Computed values

At the rev-vdW-DF2 on r²SCAN+rVV10 geometries level, the reaction Hf-O + CH3OH → Hf-OCH3 + H-O of one molecule with one Hf-O bond in amorphous phase of HfO2 (at one 2.12 Å bond picked as typical, with the attacked Hf bonded to 6 O, and the leaving O to 4 Hf at angles of 89°, 102° and 137° to the bond) (remark: the same calculation in r2SCAN+rVV10 missed its lab check on reaction energies; a learned potential made the glass; other bonds change too; the search is unsure in glasses with a metal; the molecule falls apart with no barrier) shows a net reaction energy E_rxn (reference: molecule in vacuum and empty glass matrix, negative values favorable) of 3.73 eV.
According to rev-vdW-DF2, the reaction C2H6* → C2H5* + H* on Mo/N-terminated β-Mo2N(001) (remark: not checked against measurements) has an energy change of the surface reaction, each species adsorbed on its own of -0.10 eV.
According to rev-vdW-DF2, the surface reaction Nb(CH3)3Cl2* + H* → Nb(CH3)2Cl2* + CH4* on the Si-terminated NbSi2(10-12) surface (remark: this method puts whole depositions too far uphill; the surface itself rearranges) has an energy change of the surface reaction, each species adsorbed on its own of -1.14 eV.
According to RPBE//rev-vdW-DF2, the elementary step SiCl2I* → SiClI* + Cl* on the Si-terminated (210) surface of HfSi (cell with b < c < a) (remark: not checked against measurements) has an energy change of the surface reaction, each species adsorbed on its own of -0.31 eV.
According to RPBE//r²SCAN+rVV10, the etch step Cl(g) → Cl (on its neighbour Si), with the surface's Ge-Si (the named bond) parted (the first reaction of Cl• near the Ge-Si dimer bond of (*Si)2(*SiCl)GeCl; Ge in place of the reacting Si atom) on Si(100)-(2×1) passivated with one Cl per dimer atom (two per dimer) (1.18 nm² cell) (remark: not checked against measurements; the path was followed in a higher electronic state; without the halogen atom's spin-orbit coupling) has a reaction energy with the separated reactants as the zero of energy of -0.88 eV.
According to r²SCAN+rVV10, the etch step (*N)SiF3 + FNO(g) → *N(NO) + SiF4(g) (FNO breaking the last Si-N back bond; once the site has reacted with 2 HF) on amorphous Si3N4 with 4.3 F and 4.3 NH per nm² (at the Si that starts bonded to F at 1.57, F at 1.58, F at 1.58 and N at 1.67 Å, whose 1.67 Å bond breaks, 1.16 nm² cell) (remark: not checked against measurements; its edge-sharing tetrahedra may be unusually reactive; one patch of a glass that a learned potential made; one site of one small amorphous model; the surface is metastable, as it has a lower form) has a ΔE_rxn with reactants and products at infinite separation of -0.79 eV, an energy of reaction from infinitely separated reactants to surface-bound products prior to desorption of -1.24 eV and an energy required to desorb the volatile reaction product of 0.45 eV.
According to r²SCAN+rVV10//rev-vdW-DF2, BHOH* → BOH* + H* on Ru(0001) (remark: not checked against measurements; a bond is so stretched that an adsorbate may be little more than its pieces) has an energy change of the surface reaction, each species adsorbed on its own of -0.18 eV.
According to r²SCAN+rVV10//rev-vdW-DF2, SiHCl3* → SiHCl2* + Cl* on Mo(110) (remark: not checked against measurements) has an energy change of the surface reaction, each species adsorbed on its own of -3.00 eV.
According to RPBE//rev-vdW-DF2, Al(CH3CH(CH3)O)I2* → Al(CH3CH(CH3)O)I* + I* on the Al-terminated Al3Ti(110) surface (remark: this method puts whole depositions too far uphill) has an energy change of the surface reaction, each species adsorbed on its own of -0.01 eV.
According to RPBE//r²SCAN+rVV10, the etch step (*O)2SiF2 + ClF3(g) → (*O)SiF3 + *OClF2 (ClF3 breaking the Si-O back bond) on α-quartz SiO2(0001) with 9.7 F per nm² (1.44 nm² cell) (remark: not checked against measurements; other bonds change too) has a reaction energy with the separated reactants as the zero of energy of 1.51 eV.
According to HSE06-D3(BJ)//r²SCAN+rVV10, the etch step *Sn + *OH + HCl(g) → *Sn-Cl + H2O(g) (HCl turning OH into H2O) on hydroxylated rutile SnO2(110), with 4.7 terminal OH and 4.7 bridging OH per nm² (1.29 nm² cell) (remark: not checked against measurements; sensitive to the slab's thickness) has a ΔE (separated reactants → separated products) of -0.51 eV and a reaction energy from the separated reactants to the separated products, at the best site found of -0.51 eV.
At the rev-vdW-DF2//r²SCAN+rVV10 level, the reaction [C2H5O]* + Hf(MeCp)2Me(OMe) → Me* + [C2H5O]Hf(MeCp)2(OMe) (Hf(MeCp)2Me(OMe) = methoxo(methyl)bis(methylcyclopentadienyl)hafnium) at a full inhibitor layer of ethanol (bound by EtOH → C2H5O* + ½ H2; 6.7 per nm²) on bare W(110) (1.48 nm² cell) (remark: not checked against measurements) shows an energy change of reaction from isolated reactants to adsorbed products of -0.26 eV.
At the r²SCAN on r²SCAN+rVV10 geometries level, the reaction Si-N + H2 → Si-H + H-N of one molecule with one Si-N bond in amorphous Si2N2O (mean over 3 typical bonds) (remark: the same calculation in r2SCAN+rVV10 missed its lab check on reaction energies; a learned potential made the glass; at some sites the attacked bond doesn't fully break) shows a net reaction energy E_rxn (reference: molecule in vacuum and empty glass matrix, negative values favorable) of 1.97 eV.
According to r²SCAN+rVV10, the reaction PHC(CH3)3* → PC(CH3)3* + H* (decomposition of an adsorbed fragment; the group's H moves to a surface Ge atom that is three or more bonds from its site, and its P atom bonds to a surface Ge atom that is two bonds from its site) at the two atoms of one dimer (Ge-PHC(CH3)3 and Ge-H) on otherwise clean Si(001)-2×1, with its top layer of Ge (2.36 nm² cell) (remark: not checked against measurements) has a ΔrE of 0.18 eV.
At the r²SCAN+rVV10//rev-vdW-DF2 level, loss of one I atom from adsorbed SiIOH to the surface, forming SiOH* and I*, on Si-terminated WSi2(112) in the tetragonal phase (remark: not checked against measurements) shows an energy change of the surface reaction, each species adsorbed on its own of -0.29 eV.
At the r²SCAN+rVV10//rev-vdW-DF2 level, the reaction Ta(NH2)Cl4* → Ta(NH)Cl4* + H* on N-terminated ε-TaN(10-11) (remark: this method puts whole depositions too far uphill; a bond is so stretched that an adsorbate may be little more than its pieces) shows an energy change of the surface reaction, each species adsorbed on its own of -1.12 eV.